First-principles data

According to r2SCAN+rVV10, ZrGeSeS3 (space group Cmc21) has an energy above hull of 76 meV/atom, a cohesive energy of 4.66 eV/atom and a density of 4.18 g/cm³.
At the r2SCAN+rVV10 level, Ba4SbAsBr2 (space group P2/m) shows an energy above hull of 23 meV/atom, a cohesive energy of 4.05 eV/atom, a density of 4.71 g/cm³ and a formation energy with spin-orbit coupling of -1.834 eV/atom.